At the r2SCAN + T-matrix and Boltzmann transport level, Ir on Ga's site in zinc-blende GaAs [F-43m] (charge +1, 1 unpaired electron, no free-carrier scattering, 1e20 defects/cm³) (remark: this method missed its lab check on dopants that give free carriers; the defect's scattering is probably a little low; leaves out scattering by the defect's spin or reorientation; rough, as its electronic state depends on the k-points) shows a reduction of the lattice thermal conductivity at 300 K of 62 % and an added thermal resistivity at 300 K of 38 m K/kW.
According to PBEsol (partly with r2SCAN force constants) + T-matrix and Boltzmann transport, C in an interstitial position (C_i) in zinc-blende InP [#216] (1×10^20 uncharged defects per cm³, each with 2 unpaired electrons) (remark: the same calculation in r2SCAN missed its lab check; leaves out scattering by the defect's spin or reorientation) has a reduction of the lattice thermal conductivity at 300 K of 62 % and an added thermal resistivity at 300 K of 32 m K/kW.
At the r2SCAN + T-matrix and Boltzmann transport level, Al in an interstitial position (Al_i) in zinc-blende GaSb (charge state +1, free-carrier scattering neglected, defect concentration 1 × 10²⁰ cm⁻³) (remark: this method missed its lab check on dopants that give free carriers; the defect's scattering is probably a little low) shows a reduction of the lattice thermal conductivity at 300 K of 43 % and an added thermal resistivity at 300 K of 21 m K/kW.
At the HSE06 (partly with r2SCAN force constants) + T-matrix and Boltzmann transport level, Ni in an interstitial position (Ni_i) in corundum-type Ga2O3 (charge state +2, 2 unpaired electrons, free-carrier scattering neglected, defect concentration 1 × 10²⁰ cm⁻³, directionally averaged) (remark: the same calculation in r2SCAN missed its lab check on dopants that give free carriers; the defect's scattering is probably a little low; leaves out scattering by the defect's spin or reorientation) shows a reduction of the lattice thermal conductivity at 300 K of 18 % and an added thermal resistivity at 300 K of 15 m K/kW.
At the HSE06 (partly with r2SCAN force constants) + T-matrix and Boltzmann transport level, a Ti-on-In substitution (Ti_In) in wurtzite InN [#186] (defects of charge +1 at 1×10²⁰ cm⁻³, no scattering by free electrons or holes, mean over crystal directions) (remark: the same calculation in r2SCAN missed its lab check on dopants that give free carriers; the defect's scattering is probably a little low; from a small supercell, whose images affect the defect strongly) shows a reduction of the lattice thermal conductivity at 300 K of 43 % and an added thermal resistivity at 300 K of 5.8 m K/kW.
According to PBEsol (partly with r2SCAN force constants) + T-matrix and Boltzmann transport, Pd on Al's site in wurtzite AlN [P63mc] (charge -3, no free-carrier scattering, 1e20 defects/cm³, averaged over directions) (remark: the same calculation in r2SCAN missed its lab check on dopants that give free carriers; the defect's scattering is probably a little low; from a small supercell, whose images affect the defect strongly; rough, as an atom is too loosely held to be harmonic) has a reduction of the lattice thermal conductivity at 300 K of 69 % and an added thermal resistivity at 300 K of 7.1 m K/kW.
According to r2SCAN + T-matrix and Boltzmann transport, a copper atom occupying a boron lattice site in zinc-blende BN (charge state -1, 1 unpaired electron, free-carrier scattering neglected, defect concentration 1 × 10²⁰ cm⁻³) (remark: this method missed its lab check on dopants that give free carriers; the defect's scattering is probably a little low; leaves out scattering by the defect's spin or reorientation; rough, as its electronic state depends on the k-points; the force constants are rough) has a reduction of the lattice thermal conductivity at 300 K of 67 % and an added thermal resistivity at 300 K of 2.5 m K/kW.
At the HSE06 (partly with r2SCAN force constants) + T-matrix and Boltzmann transport level, a Ga-on-Zn substitution (Ga_Zn) in zinc-blende ZnSe (charge state +1, free-carrier scattering neglected, defect concentration 1 × 10²⁰ cm⁻³) (remark: the same calculation in r2SCAN missed its lab check on dopants that give free carriers; the defect's scattering is probably a little low) shows a reduction of the lattice thermal conductivity at 300 K of 7.0 % and an added thermal resistivity at 300 K of 4.3 m K/kW.
According to r2SCAN + T-matrix and Boltzmann transport, Re on Mg's site in MgO [Fm-3m] (charge -1, no free-carrier scattering, 1e20 defects/cm³) (remark: this method missed its lab check on dopants that give free carriers; the defect's scattering is probably a little low) has a reduction of the lattice thermal conductivity at 300 K of 40 % and an added thermal resistivity at 300 K of 12 m K/kW.
According to r2SCAN + T-matrix and Boltzmann transport, a Fe-on-In substitution (Fe_In) in rhombohedral ZnInGaO4 [#160] (ordered cell, q = +1, 4 unpaired spins, no phonon-electron scattering, n_def = 1e20 cm⁻³, isotropic average) (remark: this method missed its lab check on dopants that give free carriers; the defect's scattering is probably a little low; leaves out scattering by the defect's spin or reorientation; the change in the bonds probably reaches beyond the atoms calculated; the real, disordered material conducts heat much less well; probably a little high, from the phonon mesh) has a reduction of the lattice thermal conductivity at 300 K of 17 % and an added thermal resistivity at 300 K of 8.5 m K/kW.
According to PBEsol (partly with r2SCAN force constants) + T-matrix and Boltzmann transport, a Rh-on-Zn substitution (Rh_Zn) in wurtzite ZnO [#186] (charge state 0, 3 unpaired spins, defect concentration 1e20 cm⁻³, isotropic average) (remark: the same calculation in r2SCAN missed its lab check; leaves out scattering by the defect's spin or reorientation) has a reduction of the lattice thermal conductivity at 300 K of 39 % and an added thermal resistivity at 300 K of 14 m K/kW.
According to r2SCAN + T-matrix and Boltzmann transport, a Sr-on-Si substitution (Sr_Si) in beta-Si3N4 (q = -2, Sr relaxed into a vacancy–Sr_i-like complex, phonon–electron scattering omitted, n_def = 1 × 10^20 cm^-3, directional avg.) (remark: this method missed its lab check on dopants that give free carriers; the defect's scattering is probably a little low; this method makes the pure crystal's conductivity far too high; a defect's relative effect may be much too large) has a reduction of the lattice thermal conductivity at 300 K of 69 %.